Computed values

Within r2SCAN, Hf3InF15 (space group R-3c) (at 600 K) is found to have a frequency ω at which the normalized cumulative κL of 100 nm grains reaches 50% of 73 1/cm and a frequency ω at which the normalized cumulative κL of 100 nm grains reaches 90% of 196 1/cm.
Within r2SCAN+U, Li2NiW2O8 (space group P-1) (at 300 K) is found to have a frequency ω at which the normalized cumulative κL of 100 nm grains reaches 50% of 79 1/cm and a frequency ω at which the normalized cumulative κL of 100 nm grains reaches 90% of 306 1/cm.
HfSe2O6 (space group R3) (at 300 K) was studied in r2SCAN+rVV10, where its frequency ω at which the normalized cumulative κL of 100 nm grains reaches 50% equals 53 1/cm and its frequency ω at which the normalized cumulative κL of 100 nm grains reaches 90% equals 308 1/cm.
CuLaSe2 (space group P2/m) (at 300 K) was studied in r2SCAN+rVV10, where its frequency ω at which the normalized cumulative κL of 100 nm grains reaches 50% equals 38 1/cm and its frequency ω at which the normalized cumulative κL of 100 nm grains reaches 90% equals 84 1/cm.
Within r2SCAN+rVV10, Bi2Ca2Se5 (space group P-3m1) (at 600 K) is found to have a frequency ω at which the normalized cumulative κL of 100 nm grains reaches 50% of 46 1/cm and a frequency ω at which the normalized cumulative κL of 100 nm grains reaches 90% of 129 1/cm.
Within r2SCAN, Ga2In6PtO8 (space group Fm-3m) (at 300 K) is found to have a frequency ω at which the normalized cumulative κL of 100 nm grains reaches 50% of 65 1/cm and a frequency ω at which the normalized cumulative κL of 100 nm grains reaches 90% of 142 1/cm.
Within r2SCAN+rVV10, Ca2Bi (space group I4/mmm) (at 300 K) is found to have a frequency ω at which the normalized cumulative κL of 100 nm grains reaches 50% of 56 1/cm and a frequency ω at which the normalized cumulative κL of 100 nm grains reaches 90% of 190 1/cm.
Ti2Y2O5Se2 (space group I4/mmm) (at 600 K) was studied in r2SCAN, where its frequency ω at which the normalized cumulative κL of 100 nm grains reaches 50% equals 102 1/cm and its frequency ω at which the normalized cumulative κL of 100 nm grains reaches 90% equals 352 1/cm.